Simulation summary

compound & space group & system & observed & method & calculated bandgap energy [eV] \\
\hline
RuSSb & P21 & - & - & GW (G0W0 from PBE) & 1.35 \\
GaIn2O6Sc & R3 & - & - & r2SCAN & 2.99 \\
Cd5Se2Te3 & Imm2 & - & CdSe0.4Te0.6 (alloy): band gap = 1.32 eV (minimum of gap versus composition) & PBEsol & 0.43 \\
Al3Fe2Ir & P4/mmm & - & - & HSE06 & 0.00 \\
BaHBr2 & Pm & - & - & LDA & 4.47 \\
BCCo4 & Fdd2 & - & - & HISS & 0.00 \\
C6N6Na2Pt & P-31m & - & - & DD-RSH-CAM & 9.86 \\
(11-20) ordered Na0.5Li0.5O surface & P63/mmc & 6.6 Å thick & - & HSE06 & 3.82 \\